| crystal | space group | case | method | remark | result |
|---|---|---|---|---|---|
| GaSc3O | Pm-3m | gap: HSE06 | Meep, on r²SCAN | - | mask's difference in best focus between two pitches 14.2 nm; contrast of the mask's dense lines 92.7 % |
| LuHgIn | P63mc | gap: HSE06 | Meep, on r²SCAN | - | mask's difference in best focus between two pitches 15.7 nm; contrast of the mask's dense lines 92.5 % |
| Tl5Hg2Te5 | C2/m | gap: HSE06 | Meep, on r²SCAN+rVV10 | - | mask's difference in best focus between two pitches 14.0 nm; contrast of the mask's dense lines 93.6 % |
| Ga3ZnMg3 | C2/m | gap: HSE06 | Meep, on r²SCAN | - | mask's difference in best focus between two pitches 19.7 nm; contrast of the mask's dense lines 94.0 % |
| Bi2ZnSr | I4/mmm | gap: HSE06 | Meep, on r²SCAN | - | mask's difference in best focus between two pitches 15.8 nm; contrast of the mask's dense lines 93.6 % |
| Ga2Ni2Si | P-3m1 | gap: HSE06 | an index that was given by hand | with an index that was given by hand | mask's difference in best focus between two pitches 15.3 nm; thickness for an optical density of 3 at 193 nm 47 nm; contrast of the mask's dense lines 91.7 %; film's refractive index n at 193 nm 0.80; film's extinction coefficient k at 193 nm 2.44 |
| RhMgP | P2_1/c | gap: HSE06 | Meep, on r²SCAN+rVV10 | - | mask's difference in best focus between two pitches 6.2 nm; contrast of the mask's dense lines 96.7 % |
| IrLaGeO | P4/nmm | gap: HSE06 | an index that was given by hand | with an index that was given by hand | mask's difference in best focus between two pitches 13.6 nm; thickness for an optical density of 3 at 193 nm 62 nm; contrast of the mask's dense lines 99.1 %; film's refractive index n at 193 nm 3.40; film's extinction coefficient k at 193 nm 1.59 |
| ScYS2 | R-3m | gap: HSE06 | Meep, on PBEsol | - | mask's difference in best focus between two pitches 5.4 nm; contrast of the mask's dense lines 97.6 % |
| chalcopyrite zinc germanium diphosphide | I-42d | gap: HSE06 | Meep, on r²SCAN+rVV10 with the gap of HSE06 | - | mask's difference in best focus between two pitches 7.1 nm; contrast of the mask's dense lines 92.6 % |
| SmNi2Ge2 | I4/mmm | gap: HSE06 | Meep, on r²SCAN | - | mask's difference in best focus between two pitches 6.5 nm; contrast of the mask's dense lines 94.6 % |
| D019 Fe3Sn | P63/mmc | gap: HSE06 | an index that was given by hand | with an index that was given by hand | mask's difference in best focus between two pitches 12.8 nm; thickness for an optical density of 3 at 193 nm 53 nm; contrast of the mask's dense lines 92.3 %; film's refractive index n at 193 nm 1.07; film's extinction coefficient k at 193 nm 2.12 |